With OFR2, we obtain for IrPtTe₆ (R3̄) (remark: doubtful: it includes the strain energy of another functional's geometry) a ΔHf of -0.2 eV atom⁻¹.
With r2SCAN+D3(BJ), we obtain for a 2D sheet of MoReSe₄ (Cm) (1-layer-thick film) a ΔHf of -0.4 eV atom⁻¹.